Calculated properties

| crystal | system | functional | shortest I-Cu bond length between adsorbate and surface [Å] |
|---|---|---|---|
| adsorbed I2 on bare Cu(111) | coverage 1.14 per nm², reacted: split into 2 × I (on Cu), 1 I-I bond opened | rev-vdW-DF2 | 2.68 |